First-principles data

| crystal | case | functional | remark | M_tot (spin) for charge state 0 [Bohr magnetons] |
|---|---|---|---|---|
| N dangling bond (backed by two Si) with added H near the interface of SiO2 on Si3N4 | at a depth of 3.7 Å in amorphous Si3N4 from interface 2 | HSE06 | one site in one model | 0.00 |